Calculated properties

formula & symmetry & method & computed E$_{g}$^dir [eV] \\
\hline
C$_{18}$H$_{10}$S$_{4}$ & P-1, #2 & evGW0@r2SCAN & 2.529 \\